Simulation summary

According to r2SCAN+rVV10, the reaction Si3H8(g) + H* → Si2H5* + SiH4(g) (exchange with a surface group; the molecule's Si atom gives one of its own H atoms to the leaving group, and takes the surface's) at a surface Si atom on H-terminated Si(111) (simulation cell of area 1.15 nm²) (remark: the saddle covers only part of the step) has a change in outward electric dipole moment per cell on forming the activated complex from the unreacted surface of -0.02 e Å.